First-principles data

1. AlBiCu2Se4 (space group I-42m, no. 121): r²SCAN+rVV10 bulk over shear modulus 12.8, longitudinal sound speed 3.46 km/s, transverse sound speed 0.92 km/s, mean sound speed 1.05 km/s, Debye temperature 108 K, minimum lattice thermal conductivity 0.35 W/(m K)